[DFT (PBEsol)] hafnium zirconate (space group Pmmn), (001) in-plane biaxial strain of -1%: strain-induced change in total energy = 4.416 meV atom⁻¹, mean in-plane stress σ∥ (positive = tensile) = -6.126 GPa